SnHgSe₂ (P6₃mc); rVV10; hole effective mass (harmonic mean over directions) 0.477 m_0; G_H 6.13 GPa; Hill Young's modulus E_H 16.87 GPa; C11 36.42 GPa; C12 19.45 GPa
B7NP6 (I-4m2); PBEsol; formation energy per atom -0.37 eV atom⁻¹
cubic spinel zinc gallium oxide, at 3 GPa; PET-MAD-S 1.6 (machine-learned potential); κ_l,avg (300 K) 23.69 W m⁻¹ K⁻¹; isotopically pure lattice thermal conductivity κ_pure at room temperature, averaged over x, y and z 24.15 W m⁻¹ K⁻¹; vs experiment: ZnGa2O4 (spinel, Fd-3m) at ambient pressure: thermal conductivity 22.13 W/(m K) (single crystal, 298 K)
CsK₂As (Fm-3m); HSE06; computed electronic band gap 1.46 eV